DFT results

Formula & Space group & Theory & Remark & Energy relative to the composition-weighted average of AlClBr$_2$ and AlClI$_2$ in their P1 forms [meV atom⁻¹] \\
\hline
AlClIBr & #1 & r²SCAN+D4 & doubtful: it includes the strain energy of another functional's geometry & 8.752 \\